crystal	theory	molecular dipole moment [D]	E(HOMO) [eV]	calculated E_LUMO − E_HOMO [eV]	ZPE [kJ mol⁻¹]	S⦵(298 K) [J/(mol K)]	harmonic wavenumber of the most intense infrared absorption [cm-1]
gaseous Hf(vinyl)4	PBE0-D3(BJ)	0.00	-7.44	6.38	426.4	500	539